Computed values

tetragonal manganese gallium germanide MnGaGe (space group P4/nmm), (100) face by DFT (r2SCAN) => surface energy 1.04 J m-2
monoclinic K$_2$Sc$_6$Se$_6$S$_3$ (space group P2/m), (001) face by DFT (r2SCAN) => surface energy 0.54 J m-2
tetragonal Ni-Au-Al compound NiAuAl (space group P4/nmm), (110) face, spin polarization neglected by r2SCAN+rVV10 => surface energy 1.54 J m-2
tetragonal lithium bismuth sulfide Li$_7$BiS$_2$ (space group P4$_1$2$_1$2), (100) face by r2SCAN+rVV10 => surface energy 0.54 J m-2
monoclinic Ba-Pd-Bi compound BaPd$_2$Bi$_2$ (space group P2$_1$/m), (012) face by r2SCAN+rVV10 (remark: perhaps lowered by a distortion) => surface energy 0.86 J m-2
cubic KBaSnTaO$_6$ (space group F$\bar{4}$3m), (110) face by DFT (r2SCAN) => surface energy 1.44 J m-2
rhombohedral AcSCl (space group R$\bar{3}$m), (0001) face by r2SCAN+rVV10 => surface energy 0.33 J m-2
tetragonal Ac-Cu-Bi compound AcCuBi$_2$ (space group I4/mmm), (001) face by r2SCAN+rVV10 => surface energy 1.01 J m-2
tetragonal Ag$_2$MgGeSe$_4$ (space group I$\bar{4}$), (101) face by DFT (r2SCAN) => surface energy 0.36 J m-2
rhombohedral scandium aluminum oxide ScAl$_7$O$_{12}$ (space group R3c), (10$\bar{1}$1) face by DFT (r2SCAN) => surface energy 1.74 J m-2
cubic Sc-Hf-Au-In compound ScHf$_7$Au$_8$In$_8$ (space group F$\bar{4}$3m), (100) face by DFT (r2SCAN) => surface energy 1.73 J m-2
tetragonal magnesium manganese nitride Mg$_2$MnN$_2$ (space group I4/mmm), (110) face by r2SCAN+rVV10 => surface energy 0.90 J m-2
Be6PbGe5P12 (space group P1), (232) surface by DFT (r2SCAN) (remark: may be polar) => surface energy 1.13 J m-2
orthorhombic Zr$_2$MoBCN (space group Cmcm), (010) face by DFT (r2SCAN) => surface energy 1.23 J m-2
rhombohedral titanium tin nitride Ti$_{13}$Sn$_8$N$_7$ (space group R$\bar{3}$m), (0001) face by DFT (r2SCAN) => surface energy 0.37 J m-2
cubic Zr-Mn-Zn compound ZrMnZn$_4$ (space group F$\bar{4}$3m), (211) face by DFT (r2SCAN) => surface energy 1.32 J m-2
orthorhombic barium mercury platinum oxide Ba$_{16}$HgPt$_7$O$_{24}$ (space group Amm2), (021) face by DFT (r2SCAN) (remark: may be polar) => surface energy 0.71 J m-2
orthorhombic Ca-Pd-Ag compound Ca$_5$Pd$_{24}$Ag$_3$ (space group Cmm2), (101) face by DFT (r2SCAN) => surface energy 1.40 J m-2
monoclinic bismuth scandium oxide BiScO$_4$ (space group P2/c), (11$\bar{1}$) face by DFT (r2SCAN) => surface energy 1.18 J m-2
Cs24Sn7As2Te23 (space group P1), (-111) surface by DFT (r2SCAN) => surface energy 0.18 J m-2
monoclinic scandium tantalum carbide Sc$_6$Ta$_2$C$_7$ (space group C2/m), (021) face by DFT (r2SCAN) => surface energy 1.81 J m-2
LaOs2B2 (space group Fddd), (131) surface by r2SCAN+rVV10 => surface energy 2.31 J m-2
tetragonal thallium copper selenide TlCu$_2$Se$_2$ (space group I4/mmm), (001) face, alternative termination by DFT (r2SCAN) => surface energy 0.35 J m-2
rhombohedral Ac-Cu compound AcCu$_3$ (space group R$\bar{3}$m), (0001) face by r2SCAN+rVV10 => surface energy 1.24 J m-2
monoclinic Pd-Cu-Zn compound PdCu$_3$Zn$_2$ (space group C2), (100) face by DFT (r2SCAN) => surface energy 1.21 J m-2
tetragonal GeMo$_2$O$_6$ (space group P4$_2$/mnm), (110) face by DFT (r2SCAN) => surface energy 1.34 J m-2
rhombohedral calcium magnesium palladium silicide Ca$_2$MgPd$_{13}$Si$_2$ (space group R3m), (10$\bar{1}$4) face by DFT (r2SCAN) => surface energy 1.33 J m-2
Nb2WSe2S4 (space group Cm), (001) surface by r2SCAN+rVV10 => surface energy 0.20 J m-2
orthorhombic niobium vanadium sulfide Nb$_2$VS$_4$ (space group Pnnm), (120) face by DFT (r2SCAN) => surface energy 1.33 J m-2
Zr2CO (space group I41/amd), (102) surface by DFT (r2SCAN) => surface energy 2.02 J m-2
orthorhombic BeAlB$_3$O$_7$ (space group C222$_1$), (100) face by DFT (r2SCAN) => surface energy 1.26 J m-2
tetragonal Sc-Fe-Sn compound ScFe$_2$Sn (space group I4/mmm), (100) face by DFT (r2SCAN) (remark: perhaps lowered by a distortion) => surface energy 1.10 J m-2